Calculated properties

When AgCuTl2Te4 (I-4) (in the AgCuIn2Te4 lattice) is calculated with HISS+SOC (remark: doubtful: so small a gap may close between the k-points), the computed energy band gap is 0.09 eV.